First-principles data

Crystal & Theory & Remark & Result \\
\hline
hafnium dihydride (101) (I4/mmm)/indium germanate (111) (C2/m) junction & r2SCAN+rVV10 & this method failed a lab check: work of separation & work of separation 2.56 J/m² \\
Pm-3m LaAlO3(110) on Pca21 Bi2MoO6(120) & r2SCAN+rVV10 & - & work of separation 1.25 J/m²; shortest distance across 1.87 Å; interface dipole -0.56 eV \\
TmNiSb(110) (F-43m)/aluminum phosphide (110) (F-43m) junction & r2SCAN+rVV10 & - & work of separation 1.51 J/m²; shortest distance across 2.33 Å; interface dipole -0.93 eV \\
lanthanum aluminate (110) (Pm-3m)/thallium chloride (110) (Pm-3m) junction & r2SCAN+rVV10 & - & work of separation 0.94 J/m²; shortest distance across 2.72 Å; interface dipole 0.62 eV \\